r²SCAN gives cubic Zr-Ga compound ZrGa3 (Pm-3m) a modulus of rigidity of 36 GPa and an elastic modulus (E) of 98 GPa. r²SCAN gives monoclinic Mn-Rh-Pd-In compound MnRhPdIn (100) (P2_1/m) a surface formation energy of 1.4 J/m². r²SCAN gives cubic magnesium platinum telluride MgPtTe (F-43m) a D_calc of 8.98 g/cc, a cohesive energy of 3.95 eV atom⁻¹ and an electronic DOS g(EF) of 0.135 per eV per atom. r²SCAN predicts that orthorhombic Nb-Ga-Al compound Nb5Ga2Al15 (Cmmm) has an atomic volume of 16 Å³/atom. r²SCAN predicts that orthorhombic manganese osmium silicide Mn2Os3Si (Immm) (remark: the magnetic order is undecided) has a maximum on-site magnetic moment of 3.45 μ_B, a saturation magnetisation μ_0M_s of 0.00 T, a Fermi-level spin polarization magnitude of 0.00 % and a ferromagnetic stabilization energy relative to the lowest competing magnetic order of -2 meV per magnetic atom. r²SCAN gives NaPd7CdTlB2 (Pmma) a heat of formation of -0.3 eV atom⁻¹. a learned potential, on a structure that the potential relaxed and DFT didn't gives Ta9C10 (P4/m) a volume of the MLFF-optimized structure without DFT optimization of 11.44 Å³/atom, an E_f (MLIP energy and geometry, not DFT-relaxed) of -0.541 eV atom⁻¹ and a ΔE_MLIP vs. competing phases (MLIP-relaxed, not DFT-relaxed) of 157 meV per atom. r²SCAN predicts that La4CuAl3O12 (R-3) has an atomic volume of 11 Å³/atom. HSE predicts that Bi3GeVMoO12 (P1) has a calculated lowest direct bandgap of 3.22 eV. r²SCAN+D4 gives trigonal AlSiTe3 (P-31m) an atomic volume of 29 Å³/atom. r²SCAN gives orthorhombic Ga2P3N7 (P2_12_12) a total magnetic moment per atom of 0.0 Bohr magnetons per atom. r²SCAN gives orthorhombic iron cobalt boride FeCoB2 (Pmc2_1) a heat of formation of -0.2 eV atom⁻¹. r²SCAN+rVV10 gives cubic cesium tin trichloride (Pm-3m) a B0 of 27 GPa. r²SCAN+U gives monoclinic MnTeO5 (P2_1/c) a D_calc of 6.00 g/cc and a decomposition energy ΔEd (compound minus competing phases) of 87 meV per atom. GGA-PBEsol predicts that rhombohedral Ni-Be compound Ni3Be2 (R-3m) has an atomic volume of 9 Å³/atom. r²SCAN predicts that orthorhombic In2ZnCuNaTe5 (P2_12_12_1) has a calculated energy gap of 0.8 eV.